Computed values

The initial uptake of (ethylcyclopentadienyl)(pyrrolyl)ruthenium after the inhibitor aniline (100 Pa; a full layer wherever it stays) on bare Ru(0001) versus amorphous SiO2 with 4.1 OH per nm² (precursor at 10 Pa) was studied in transition-state theory on optB88-vdW//r2SCAN+rVV10 (no better than guessing on published processes) (remark: r2SCAN+rVV10 missed its lab check on sticking probabilities; first steps on ideal surfaces, not a film's selectivity; one patch of a glass that a learned potential made; the limits are for a further step that takes 1 s or no time; the slab has a lower form; this approach missed its lab check on selectivity; uptake on Ru(0001) may be too high; uptake on SiO2 is rough), where its lower limit of log10 of the uptake rate on Ru(0001) over that on SiO2 (250 °C) equals 0.0 and its upper limit of log10 of the uptake rate on Ru(0001) over that on SiO2 (250 °C) equals 2.4.